{"compound": "orthorhombic GeSi2", "space_group": "Imma", "system": "-3% biaxial strain in (001), no Poisson relaxation", "method": "HSE06", "computed minimum direct band gap [eV]": 1.512}